crystal & symmetry & theory & remark & calculated bandgap [eV] \\
\hline
Heusler TmAu2In & Fm-3m & DFT-r2SCAN & 4f levels left out & 0.00 \\
Be7P3ON9 & Pmm2 & DFT-HSE06 & - & 4.24 \\
Al2SiS & I-42d & DFT-HSE06 & - & 1.75 \\
HgBeTe2 & P-42c & DFT-HSE06 & - & 1.56 \\
K7Ga9S16 & P1 & r2SCAN+rVV10 & - & 2.94 \\
Bi2SeS2 & Pnma & G0W0 with spin-orbit coupling & - & 1.25 \\
RbNbS2 & P6_3/mmc & DFT-HSE06 & - & 1.15 \\
CaSi2Se5 & Pbam & DFT-r2SCAN & - & 2.15 \\
CdTi4(AsO4)6 & P-1 & DFT-HSE06 & - & 4.44 \\
TaNTe & P4/nmm & DFT-r2SCAN & - & 0.00 \\
Si2C & P42/ncm & DFT-HSE06 & - & 1.69 \\
hexagonal ErGaO3 & - & DFT-r2SCAN & 4f levels left out & 3.64 \\
Sc5Hf3O9N3 & R-3 & DFT-HSE06 & - & 3.71 \\
Sr4PdSe3 & Pm-3m & DFT-HSE06 & - & 2.27 \\
AgAu2Sc2InO6 & C2/m & DFT-HSE06 & - & 2.12 \\
Rb3Li2SiAs3 & C2/m & HSE06+D3 & - & 1.99 \\